## V_SiH_3 near the interface of amorphous SiO2 on amorphous InGaZnO4, depth in a-SiO2 = 1.8 Å, relative to interface 1
HISS results
remark: one site in one model; includes a wider rearrangement of the stack; an unsure charge correction; not checked against measurements
Eb relative to 3 free H atoms (positive if bound), at fixed charge q = -1: 14.09 eV
binding energy of 3 H relative to free atoms (positive = bound), with the Fermi level at the conduction band minimum of amorphous InGaZnO4: 11.13 eV